* NH3 adsorbed on 4H-SiC(0001), with one H on each top Si atom, coverage 1.02 per nm², intact: r2SCAN+rVV10 shortest nonbonded N···H distance between adsorbate N and surface H 2.81 Å, largest Δd(N-H) on adsorption 0.001 Å
* NEt3 adsorbed on amorphous SiO2 with 4.1 Si-CH3 per nm², undissociated, 0.69 molecules/nm²: r2SCAN+rVV10 (remark: one small patch, and a learned potential made the glass) shortest nonbonded N···H distance between adsorbate N and surface H 2.29 Å, largest Δd(C-H) on adsorption -0.012 Å
* NF3 adsorbed on AlN(0001) with NH2 on 3/4 of the top Al atoms and NH3 on the remaining 1/4, undissociated, 1.00 molecules/nm²: r2SCAN+rVV10 (remark: the slab has an unscreened polarization field) shortest nonbonded N···H distance between adsorbate N and surface H 2.66 Å, largest Δd(F-N) on adsorption 0.006 Å
* NH3 on mixed F/NH-terminated β-Si3N4(0001), 6.0 F and 6.0 NH per nm², undissociated, 0.67 molecules/nm²: r2SCAN+rVV10 shortest nonbonded N···H distance between adsorbate N and surface H 2.48 Å, largest Δd(N-H) on adsorption 0.001 Å
* NH3 adsorbed on diamond(100)-(2×1) with one H on each dimer atom, undissociated, 0.99 molecules/nm²: r2SCAN+rVV10 shortest nonbonded N···H distance between adsorbate N and surface H 2.69 Å, largest Δd(N-H) on adsorption 0.001 Å
* N2O on 1 ML CH3-capped Si(111) (one CH3 atop each top Si), undissociated, 0.87 molecules/nm²: r2SCAN+rVV10 (remark: at best metastable, as a reacted form is lower in r2SCAN+rVV10) shortest nonbonded N···H distance between adsorbate N and surface H 2.71 Å, largest Δd(N-O) on adsorption 0.001 Å, largest N-N bond length change, adsorbed minus free molecule 0.000 Å
* SiMe3(NMe2) adsorbed on Si0.5Ge0.5(100)-(2×1), with one H on each dimer atom, undissociated, 0.82 molecules/nm²: r2SCAN+rVV10 (remark: one random arrangement of the alloy) shortest nonbonded N···H distance between adsorbate N and surface H 2.23 Å